Compound, Space group, System, Functional, Remark, Formation energy [eV atom⁻¹], expt.
Ti4MnCo, Cmmm, -, DFT (r2SCAN), -, -0.13, -
BaIr2Ga5, Immm, -, vdW-DF-cx, -, -0.48, -
La2YAg, I4/mmm, -, hybrid DFT (HSE06), doubtful: it includes the strain energy of another functional's geometry, -0.10, -
AuS, Fm-3m, -, r2SCAN+D3(BJ), -, 0.09, -
LaSc2O4, Cmcm, -, SevenNet-0 (machine-learned potential), -, -3.33, -
Mg2PbSnSe4, Pmm2, -, GAM, -, -0.49, -
HfTa4MoSi4, P4/m, -, DFT-PBEsol, -, -0.60, -
HfSe2, R-3m, -, r2SCAN+D3(BJ), -, -1.56, -
B5P2AsSb2, P1, "P1 configuration, 56% heteroatomic pairs", MACE-MPA-0 (machine-learned potential), -, 0.09, -
Pt5AuP, P4/mmm, -, DFT (LDA), -, -0.16, -
Pt2PbGe2, P63/mmc, -, DFT (LDA), doubtful: it includes the strain energy of another functional's geometry, -0.35, -
Sc4TiSe3, Cmmm, -, DFT (r2SCAN), not the ground state, -1.07, -
CaGd3Se4, Cmmm, -, DFT (r2SCAN), not the ground state, -2.07, -
Pt2BiN3, P21, -, PET-MAD-S 1.6 (machine-learned potential), -, 0.64, -
Co3PtNi2, P2/m, -, hybrid DFT (HSE06), doubtful: it includes the strain energy of another functional's geometry, -0.20, -
Sr4Al2Ge2BiAs, Pm, -, WC, doubtful: it includes the strain energy of another functional's geometry, -0.64, -
Cr3Ni5, Cmmm, -, revTPSS, doubtful, 0.03, -
Hg4S2SeTe, P3m1, -, DFT (r2SCAN), -, -0.17, -
MoGa, Pnma, -, DFT (r2SCAN), -, 0.13, -
SrAgPb, P-62m, -, vdW-DF2, -, -0.44, -
Pb3Mg2Se2Te3, Immm, -, MACE-MPA-0 (machine-learned potential), -, -0.65, -
CaZrO3, Cmcm, -, DFT-PBEsol, -, -3.38, CaZrO3 (Pnma): formation enthalpy -1766.9 kJ/mol (298 K)
Ba2HfO4, I4/mmm, -, hybrid DFT (HSE06), -, -3.31, -
TaNi7, P-6m2, -, SevenNet-l3i5 (machine-learned potential), -, -0.20, -